{"formula": "Sc4As3", "sg": "#220", "xc": "r²SCAN", "net magnetic moment [μB/atom]": 0.37}
{"formula": "delafossite CuInO2", "xc": "r2SCAN+rVV10", "net magnetic moment [μB/atom]": 0.00}
{"formula": "Zr4Ru7As6", "sg": "Im-3m", "xc": "r²SCAN", "net magnetic moment [μB/atom]": 0.00}
{"formula": "Nb5C4N", "sg": "#12", "xc": "r²SCAN", "net magnetic moment [μB/atom]": 0.00}
{"formula": "Ba6IrAu", "sg": "C2", "xc": "r²SCAN", "net magnetic moment [μB/atom]": 0.00}
{"formula": "Li3Mo2N4", "sg": "R-3m", "xc": "r²SCAN", "net magnetic moment [μB/atom]": 0.00}
{"formula": "Fe2Cr3O12", "sg": "R-3", "xc": "r2SCAN+U", "net magnetic moment [μB/atom]": 0.00}
{"formula": "YSb", "sg": "#187", "xc": "r²SCAN", "net magnetic moment [μB/atom]": 0.00}
{"formula": "KSbSe2", "sg": "C2/c", "xc": "r²SCAN", "net magnetic moment [μB/atom]": 0.00}
{"formula": "YHF2", "sg": "#62", "xc": "r²SCAN", "net magnetic moment [μB/atom]": 0.00}
{"formula": "SrLuNiH5", "sg": "#11", "xc": "r²SCAN", "net magnetic moment [μB/atom]": 0.00}
{"formula": "Pd4BH3", "sg": "#55", "xc": "r²SCAN", "net magnetic moment [μB/atom]": 0.00}
{"formula": "HfGeTe4", "sg": "#31", "xc": "rev-vdW-DF2", "net magnetic moment [μB/atom]": 0.00}
{"formula": "Rb2Mn3S4", "sg": "#72", "xc": "r2SCAN+rVV10", "net magnetic moment [μB/atom]": 0.00}
{"formula": "Nb8MoC9", "sg": "#162", "xc": "r²SCAN", "net magnetic moment [μB/atom]": 0.00}
{"formula": "Na3Mo4O12", "sg": "#204", "xc": "r²SCAN", "net magnetic moment [μB/atom]": 0.00}